DFT results

Compound, Space group, System, Method, Density of states within about 0.4 eV of the Fermi level [states/eV per atom]
beta-MoB2, R-3m, "Ru substituting for Mo, 1 in 8", LDA, 0.290
TiPt4Pd3Si8, Pm, "neutral Si vacancy (site 2 of 8), 32-atom cell", r²SCAN, 0.355